Simulation summary

With rev-vdW-DF2, we obtain for Ba2InO [Cmcm, no. 63] a formation energy of -1.53 eV atom⁻¹.
With DFT (r2SCAN), we obtain for Ge(CO3)2 [Pa-3, no. 205] a formation energy of -1.42 eV atom⁻¹.